Co15Fe65P20 metallic glass was studied in DFT-r2SCAN (remark: a learned potential made the glass), where its density equals 7.293 g/cm³, its mean coordination equals 12.2, its mean bond length equals 2.553 Å and its formation energy equals -0.122 eV/atom. amorphous Zr64Si36 was studied in DFT-r2SCAN (remark: a learned potential made the glass), where its density equals 5.747 g/cm³, its mean coordination equals 11.8, its mean bond length equals 3.045 Å and its formation energy equals -0.581 eV/atom. amorphous Si51B27Mg22 oxynitride with 15% N was studied in r2SCAN with HSE06's shift (remark: a learned potential made the glass), where its computed Tauc gap equals 5.76 eV and its refractive index at 633 nm equals 1.591. Within r2SCAN+rVV10, a-Zn0.5Ge0.25W0.2Mg0.05O1.65 (remark: a learned potential made the glass) is found to have a density of 5.231 g/cm³, a Young's modulus of 61.0 GPa, a mean coordination of the cations of 4.44, a mean bond length of 1.898 Å and a formation energy of -1.88 eV/atom. a-Ge28S50Te22 was studied in DFT-r2SCAN (remark: a learned potential made the glass), where its static dielectric constant equals 8.60. a-Ge18S67.2Te14.8 was studied in DFT-HSE06 (remark: a learned potential made the glass), where its computed gap without tail states equals 2.46 eV. amorphous Zn66W20Si14 oxide was studied in DFT-r2SCAN (remark: a learned potential made the glass), where its static dielectric constant equals 11.3. Within r2SCAN with HSE06's shift, a-S14Sb7Te79 (remark: a learned potential made the glass) is found to have a refractive index at 1550 nm of 4.636. a-La0.3B0.27Si0.23Al0.2OxNy (N/(N+O) = 0.5) was studied in DFT-r2SCAN (remark: a learned potential made the glass), where its static dielectric constant equals 13.9. a-S0.6Ge0.2Si0.2 was studied in DFT-HSE06 (remark: a learned potential made the glass), where its computed gap without tail states equals 3.20 eV. amorphous Si69B21P10 oxide was studied in r2SCAN+rVV10 (remark: a learned potential made the glass), where its density equals 2.222 g/cm³, its Young's modulus equals 58.3 GPa, its mean coordination of the cations equals 3.84, its mean bond length equals 1.569 Å and its formation energy equals -2.80 eV/atom. a-Si0.54Al0.26Y0.2OxNy (N/(N+O) = 0.54) was studied in DFT-r2SCAN (remark: a learned potential made the glass), where its static dielectric constant equals 11.1. Within r2SCAN with HSE06's shift, amorphous Ti88Zr12 oxide (remark: a learned potential made the glass) is found to have a computed Tauc gap of 4.08 eV and a refractive index at 633 nm of 2.387. Within DFT-r2SCAN, a-Si0.67Al0.33OxNy (N/(N+O) = 0.5) (remark: a learned potential made the glass) is found to have a static dielectric constant of 7.93. Within r2SCAN+rVV10, a-Zr0.5Bi0.25Nb0.25O2 (remark: a learned potential made the glass) is found to have a density of 6.007 g/cm³, a Young's modulus of 92.3 GPa, a mean coordination of the cations of 5.99, a mean bond length of 2.132 Å and a formation energy of -2.95 eV/atom. Within r2SCAN+rVV10, a-Si0.71Al0.29OxNy (N/(N+O) = 0.7) (remark: a learned potential made the glass) is found to have a density of 2.970 g/cm³, a Young's modulus of 207 GPa, a mean coordination of the cations of 4.10, a mean bond length of 1.762 Å and a formation energy of -1.66 eV/atom.